Formula, Case, Theory, Remark, Activation energy of diffusion [eV]
added carbon atom in amorphous W₆₄B₂₀N₁₆, "in one cell, at the highest saddle of the easiest endless path, with nearby atoms B 1.68, W 2.02, W 2.08, W 2.22, W 2.35 Å away, without zero-point energy", PBEsol on rescaled r2SCAN geometries, "not checked against measurements; a site's energy may be too low, if the glass itself settled; a most stable site has a host atom moved to another place, and a lower one may have been missed; for H in metallic glasses such barriers are mostly above the measured ones; a learned potential made the glass", 2.91
added nitrogen atom in amorphous Mo₂C, "in one cell, at the highest saddle of the easiest endless path, with nearby atoms Mo 1.87, Mo 1.98, Mo 2.05 Å away, without zero-point energy", PBEsol on rescaled r2SCAN geometries, "not checked against measurements; a saddle's energy may be too low, if the glass itself settled; a most stable site has a host atom moved to another place, and a lower one may have been missed; for H in metallic glasses such barriers are mostly above the measured ones; a learned potential made the glass", 2.65
added oxygen atom in amorphous Ni₆₀Nb₄₀, "in one cell, at the highest saddle of the easiest endless path, with nearby atoms Ni 1.89, Nb 2.02, Nb 2.03, Ni 2.17, Nb 2.29, Nb 2.57 Å away, without zero-point energy", PBEsol on rescaled r2SCAN geometries, "not checked against measurements; a most stable site has a host atom moved to another place, and a lower one may have been missed; an unconverged hop may be higher; for H in metallic glasses such barriers are mostly above the measured ones; a learned potential made the glass", 1.80
added carbon atom in amorphous TiSi, "mean over cells, without zero-point energy", PBEsol on rescaled r2SCAN geometries, "not checked against measurements; a site's energy may be too low, if the glass itself settled; a most stable site has a host atom moved to another place, and a lower one may have been missed; for H in metallic glasses such barriers are mostly above the measured ones; a learned potential made the glass", 2.23